Relaxed structures from a DFT study of an ordered alloy with Si on 1 of 16 Ru sites in Ru (P63/mmc); neutral Ru15Si cell of symmetry P-6m2, in tension along [0001]

They can include metastable forms, forms that only their symmetry keeps from distorting, and reference structures, such as a clean host or a free molecule. Many lattices were held, and may come from another functional.

The crystal with its guest (Ru15Si), relaxed in r2SCAN with the lattice free:
{"group": "P-6m2", "cell": {"a": 5.402, "c": 8.502}, "sites": [["Ru", "1b", 0, 0, 0.5], ["Ru", "2i", "2/3", "1/3", 0.2517], ["Ru", "3j", 0.5029, 0.0059, 0], ["Ru", "3k", 0.5015, 0.0029, 0.5], ["Ru", "6n", 0.1651, 0.3302, 0.2498], ["Si", "1a", 0, 0, 0]]}

The crystal with its guest (Ru15Si), relaxed in r2SCAN with its tensile strain held at 1% and its other strains free:
{"group": "P-6m2", "cell": {"a": 5.389, "c": 8.587}, "sites": [["Ru", "1f", "2/3", "1/3", 0.5], ["Ru", "2h", "1/3", "2/3", 0.2516], ["Ru", "3j", 0.1695, 0.339, 0], ["Ru", "3k", 0.1682, 0.3364, 0.5], ["Ru", "6n", 0.3361, 0.1681, 0.2504], ["Si", "1e", "2/3", "1/3", 0]]}

The crystal with its guest (Ru15Si), relaxed in r2SCAN with its tensile strain held at 2.5% and its other strains free:
{"group": "P-6m2", "cell": {"a": 5.37, "c": 8.714}, "sites": [["Ru", "1f", "2/3", "1/3", 0.5], ["Ru", "2h", "1/3", "2/3", 0.2515], ["Ru", "3j", 0.1693, 0.3386, 0], ["Ru", "3k", 0.1683, 0.3367, 0.5], ["Ru", "6n", 0.3356, 0.1678, 0.2513], ["Si", "1e", "2/3", "1/3", 0]]}

The crystal with its guest (Ru15Si), relaxed in r2SCAN with its tensile strain held at 5% and its other strains free:
{"group": "P-6m2", "cell": {"a": 5.342, "c": 8.927}, "sites": [["Ru", "1b", 0, 0, 0.5], ["Ru", "2i", "2/3", "1/3", 0.2513], ["Ru", "3j", 0.5024, 0.0047, 0], ["Ru", "3k", 0.5017, 0.0034, 0.5], ["Ru", "6n", 0.1661, 0.3322, 0.2532], ["Si", "1a", 0, 0, 0]]}

The crystal with its guest (Ru15Si), relaxed in r2SCAN with its tensile strain held at 7.5% and its other strains free:
{"group": "P-6m2", "cell": {"a": 5.318, "c": 9.139}, "sites": [["Ru", "1b", 0, 0, 0.5], ["Ru", "2i", "2/3", "1/3", 0.251], ["Ru", "3j", 0.5019, 0.0039, 0], ["Ru", "3k", 0.5014, 0.0028, 0.5], ["Ru", "6n", 0.1668, 0.3335, 0.2557], ["Si", "1a", 0, 0, 0]]}

The crystal with its guest (Ru15Si), relaxed in r2SCAN with its tensile strain held at 10% and its other strains free:
{"group": "P-6m2", "cell": {"a": 5.296, "c": 9.352}, "sites": [["Ru", "1b", 0, 0, 0.5], ["Ru", "2i", "2/3", "1/3", 0.2474], ["Ru", "3j", 0.5014, 0.0029, 0], ["Ru", "3k", 0.5019, 0.0038, 0.5], ["Ru", "6n", 0.1673, 0.3345, 0.2601], ["Si", "1a", 0, 0, 0]]}

The crystal with its guest (Ru15Si), relaxed in r2SCAN with its tensile strain held at 12.5% and its other strains free:
{"group": "P-6m2", "cell": {"a": 5.271, "c": 9.564}, "sites": [["Ru", "1f", "2/3", "1/3", 0.5], ["Ru", "2h", "1/3", "2/3", 0.2332], ["Ru", "3j", 0.1671, 0.3342, 0], ["Ru", "3k", 0.169, 0.338, 0.5], ["Ru", "6n", 0.3325, 0.1663, 0.2665], ["Si", "1e", "2/3", "1/3", 0]]}

The crystal with its guest (Ru15Si), relaxed in r2SCAN with its tensile strain held at 15% and its other strains free:
{"group": "P-6m2", "cell": {"a": 5.245, "c": 9.777}, "sites": [["Ru", "1b", 0, 0, 0.5], ["Ru", "2i", "2/3", "1/3", 0.2252], ["Ru", "3j", 0.0007, 0.5004, 0], ["Ru", "3k", 0.5024, 0.0048, 0.5], ["Ru", "6n", 0.1673, 0.3345, 0.2715], ["Si", "1a", 0, 0, 0]]}

The crystal with its guest (Ru15Si), relaxed in r2SCAN with its tensile strain held at 8.75% and its other strains free:
{"group": "P-6m2", "cell": {"a": 5.306, "c": 9.245}, "sites": [["Ru", "1b", 0, 0, 0.5], ["Ru", "2i", "2/3", "1/3", 0.2491], ["Ru", "3j", 0.5017, 0.0034, 0], ["Ru", "3k", 0.5017, 0.0033, 0.5], ["Ru", "6n", 0.167, 0.334, 0.2578], ["Si", "1a", 0, 0, 0]]}

The crystal with its guest (Ru15Si), relaxed in r2SCAN with its tensile strain held at 11.15% and its other strains free:
{"group": "P-6m2", "cell": {"a": 5.284, "c": 9.449}, "sites": [["Ru", "1b", 0, 0, 0.5], ["Ru", "2i", "2/3", "1/3", 0.2397], ["Ru", "3j", 0.501, 0.002, 0], ["Ru", "3k", 0.502, 0.0039, 0.5], ["Ru", "6n", 0.1673, 0.3346, 0.2627], ["Si", "1a", 0, 0, 0]]}

The crystal with its guest (Ru15Si), relaxed in PBEsol with the lattice free:
{"group": "P-6m2", "cell": {"a": 5.379, "c": 8.478}, "sites": [["Ru", "1b", 0, 0, 0.5], ["Ru", "2i", "2/3", "1/3", 0.2515], ["Ru", "3j", 0.5027, 0.0054, 0], ["Ru", "3k", 0.5014, 0.0027, 0.5], ["Ru", "6n", 0.1653, 0.3307, 0.2501], ["Si", "1a", 0, 0, 0]]}

The crystal with its guest (Ru15Si), relaxed in PBEsol with its tensile strain held at 1% and its other strains free:
{"group": "P-6m2", "cell": {"a": 5.365, "c": 8.562}, "sites": [["Ru", "1b", 0, 0, 0.5], ["Ru", "2i", "2/3", "1/3", 0.2514], ["Ru", "3j", 0.5026, 0.0052, 0], ["Ru", "3k", 0.5015, 0.0029, 0.5], ["Ru", "6n", 0.1655, 0.3311, 0.2506], ["Si", "1a", 0, 0, 0]]}

The crystal with its guest (Ru15Si), relaxed in PBEsol with its tensile strain held at 2.5% and its other strains free:
{"group": "P-6m2", "cell": {"a": 5.347, "c": 8.69}, "sites": [["Ru", "1f", "2/3", "1/3", 0.5], ["Ru", "2h", "1/3", "2/3", 0.2513], ["Ru", "3j", 0.1691, 0.3382, 0], ["Ru", "3k", 0.1683, 0.3365, 0.5], ["Ru", "6n", 0.335, 0.1675, 0.2516], ["Si", "1e", "2/3", "1/3", 0]]}

The crystal with its guest (Ru15Si), relaxed in PBEsol with its tensile strain held at 5% and its other strains free:
{"group": "P-6m2", "cell": {"a": 5.32, "c": 8.901}, "sites": [["Ru", "1b", 0, 0, 0.5], ["Ru", "2i", "2/3", "1/3", 0.2511], ["Ru", "3j", 0.5022, 0.0044, 0], ["Ru", "3k", 0.5016, 0.0032, 0.5], ["Ru", "6n", 0.1663, 0.3327, 0.2534], ["Si", "1a", 0, 0, 0]]}

The crystal with its guest (Ru15Si), relaxed in PBEsol with its tensile strain held at 7.5% and its other strains free:
{"group": "P-6m2", "cell": {"a": 5.295, "c": 9.113}, "sites": [["Ru", "1b", 0, 0, 0.5], ["Ru", "2i", "2/3", "1/3", 0.2507], ["Ru", "3j", 0.5018, 0.0036, 0], ["Ru", "3k", 0.5014, 0.0029, 0.5], ["Ru", "6n", 0.167, 0.334, 0.2558], ["Si", "1a", 0, 0, 0]]}

The crystal with its guest (Ru15Si), relaxed in PBEsol with its tensile strain held at 10% and its other strains free:
{"group": "P-6m2", "cell": {"a": 5.274, "c": 9.325}, "sites": [["Ru", "1b", 0, 0, 0.5], ["Ru", "2i", "2/3", "1/3", 0.2471], ["Ru", "3j", 0.5014, 0.0027, 0], ["Ru", "3k", 0.5017, 0.0034, 0.5], ["Ru", "6n", 0.1674, 0.3348, 0.2599], ["Si", "1a", 0, 0, 0]]}

The crystal with its guest (Ru15Si), relaxed in PBEsol with its tensile strain held at 15% and its other strains free:
{"group": "P-6m2", "cell": {"a": 5.223, "c": 9.749}, "sites": [["Ru", "1f", "2/3", "1/3", 0.5], ["Ru", "2h", "1/3", "2/3", 0.2266], ["Ru", "3j", 0.1665, 0.333, 0], ["Ru", "3k", 0.1688, 0.3375, 0.5], ["Ru", "6n", 0.3323, 0.1661, 0.2708], ["Si", "1e", "2/3", "1/3", 0]]}

The crystal with its guest (Ru15Si), relaxed in PBEsol with its tensile strain held at 13.75% and its other strains free:
{"group": "P-6m2", "cell": {"a": 5.237, "c": 9.643}, "sites": [["Ru", "1b", 0, 0, 0.5], ["Ru", "2i", "2/3", "1/3", 0.2311], ["Ru", "3j", 0.5002, 0.0004, 0], ["Ru", "3k", 0.5022, 0.0043, 0.5], ["Ru", "6n", 0.1673, 0.3346, 0.2684], ["Si", "1a", 0, 0, 0]]}

The crystal with its guest (Ru15Si), relaxed in PBEsol with its tensile strain held at 12.5% and its other strains free:
{"group": "P-6m2", "cell": {"a": 5.249, "c": 9.537}, "sites": [["Ru", "1b", 0, 0, 0.5], ["Ru", "2i", "2/3", "1/3", 0.2351], ["Ru", "3j", 0.5005, 0.001, 0], ["Ru", "3k", 0.5018, 0.0036, 0.5], ["Ru", "6n", 0.1674, 0.3348, 0.2653], ["Si", "1a", 0, 0, 0]]}

The crystal with its guest (Ru15Si), relaxed in PBEsol with its tensile strain held at 11.25% and its other strains free:
{"group": "P-6m2", "cell": {"a": 5.262, "c": 9.431}, "sites": [["Ru", "1b", 0, 0, 0.5], ["Ru", "2i", "2/3", "1/3", 0.2409], ["Ru", "3j", 0.5009, 0.0018, 0], ["Ru", "3k", 0.5017, 0.0034, 0.5], ["Ru", "6n", 0.1675, 0.335, 0.2624], ["Si", "1a", 0, 0, 0]]}

The crystal with its guest (Ru15Si), relaxed in RPBE with the lattice free:
{"group": "P-6m2", "cell": {"a": 5.464, "c": 8.602}, "sites": [["Ru", "1f", "2/3", "1/3", 0.5], ["Ru", "2h", "1/3", "2/3", 0.2517], ["Ru", "3j", 0.1696, 0.3391, 0], ["Ru", "3k", 0.168, 0.3361, 0.5], ["Ru", "6n", 0.3365, 0.1682, 0.2498], ["Si", "1e", "2/3", "1/3", 0]]}

The crystal with its guest (Ru15Si), relaxed in RPBE with its tensile strain held at 1% and its other strains free:
{"group": "P-6m2", "cell": {"a": 5.45, "c": 8.688}, "sites": [["Ru", "1b", 0, 0, 0.5], ["Ru", "2i", "2/3", "1/3", 0.2517], ["Ru", "3j", 0.5028, 0.0056, 0], ["Ru", "3k", 0.5014, 0.0029, 0.5], ["Ru", "6n", 0.1652, 0.3305, 0.2503], ["Si", "1a", 0, 0, 0]]}

The crystal with its guest (Ru15Si), relaxed in RPBE with its tensile strain held at 2.5% and its other strains free:
{"group": "P-6m2", "cell": {"a": 5.432, "c": 8.817}, "sites": [["Ru", "1f", "2/3", "1/3", 0.5], ["Ru", "2h", "1/3", "2/3", 0.2515], ["Ru", "3j", 0.1693, 0.3386, 0], ["Ru", "3k", 0.1683, 0.3365, 0.5], ["Ru", "6n", 0.3355, 0.1678, 0.2513], ["Si", "1e", "2/3", "1/3", 0]]}

The crystal with its guest (Ru15Si), relaxed in RPBE with its tensile strain held at 5% and its other strains free:
{"group": "P-6m2", "cell": {"a": 5.404, "c": 9.032}, "sites": [["Ru", "1b", 0, 0, 0.5], ["Ru", "2i", "2/3", "1/3", 0.2512], ["Ru", "3j", 0.5023, 0.0046, 0], ["Ru", "3k", 0.5017, 0.0033, 0.5], ["Ru", "6n", 0.1661, 0.3323, 0.2533], ["Si", "1a", 0, 0, 0]]}

The crystal with its guest (Ru15Si), relaxed in RPBE with its tensile strain held at 7.5% and its other strains free:
{"group": "P-6m2", "cell": {"a": 5.38, "c": 9.247}, "sites": [["Ru", "1b", 0, 0, 0.5], ["Ru", "2i", "2/3", "1/3", 0.251], ["Ru", "3j", 0.5019, 0.0038, 0], ["Ru", "3k", 0.5014, 0.0028, 0.5], ["Ru", "6n", 0.1668, 0.3336, 0.2559], ["Si", "1a", 0, 0, 0]]}

The crystal with its guest (Ru15Si), relaxed in RPBE with its tensile strain held at 10% and its other strains free:
{"group": "P-6m2", "cell": {"a": 5.359, "c": 9.462}, "sites": [["Ru", "1b", 0, 0, 0.5], ["Ru", "2i", "2/3", "1/3", 0.2477], ["Ru", "3j", 0.5014, 0.0029, 0], ["Ru", "3k", 0.5018, 0.0037, 0.5], ["Ru", "6n", 0.1673, 0.3346, 0.2603], ["Si", "1a", 0, 0, 0]]}

The crystal with its guest (Ru15Si), relaxed in RPBE with its tensile strain held at 12.5% and its other strains free:
{"group": "P-6m2", "cell": {"a": 5.334, "c": 9.677}, "sites": [["Ru", "1b", 0, 0, 0.5], ["Ru", "2i", "2/3", "1/3", 0.2343], ["Ru", "3j", 0.5005, 0.0011, 0], ["Ru", "3k", 0.5023, 0.0046, 0.5], ["Ru", "6n", 0.167, 0.334, 0.2668], ["Si", "1a", 0, 0, 0]]}

The crystal with its guest (Ru15Si), relaxed in RPBE with its tensile strain held at 15% and its other strains free:
{"group": "P-6m2", "cell": {"a": 5.308, "c": 9.892}, "sites": [["Ru", "1b", 0, 0, 0.5], ["Ru", "2i", "2/3", "1/3", 0.2259], ["Ru", "3j", 0.0005, 0.5003, 0], ["Ru", "3k", 0.5021, 0.0041, 0.5], ["Ru", "6n", 0.1672, 0.3344, 0.2711], ["Si", "1a", 0, 0, 0]]}

The crystal with its guest (Ru15Si), relaxed in RPBE with its tensile strain held at 8.75% and its other strains free:
{"group": "P-6m2", "cell": {"a": 5.369, "c": 9.354}, "sites": [["Ru", "1f", "2/3", "1/3", 0.5], ["Ru", "2h", "1/3", "2/3", 0.2493], ["Ru", "3j", 0.1683, 0.3367, 0], ["Ru", "3k", 0.1683, 0.3366, 0.5], ["Ru", "6n", 0.3326, 0.1663, 0.258], ["Si", "1e", "2/3", "1/3", 0]]}

The crystal with its guest (Ru15Si), relaxed in RPBE with its tensile strain held at 11.26% and its other strains free:
{"group": "P-6m2", "cell": {"a": 5.347, "c": 9.57}, "sites": [["Ru", "1b", 0, 0, 0.5], ["Ru", "2i", "2/3", "1/3", 0.2401], ["Ru", "3j", 0.501, 0.002, 0], ["Ru", "3k", 0.5019, 0.0039, 0.5], ["Ru", "6n", 0.1673, 0.3345, 0.2631], ["Si", "1a", 0, 0, 0]]}
